Simulation summary

Be4 O1 Te3 (space group P-43m)
functional: GFN1-xTB (tight binding)
bulk modulus: 79 GPa

intermetallic FeIr<sub>2</sub>Rh (space group I-4m2), at a pressure of 2 GPa
functional: mBEEF
volume: 13.1 Å³ per atom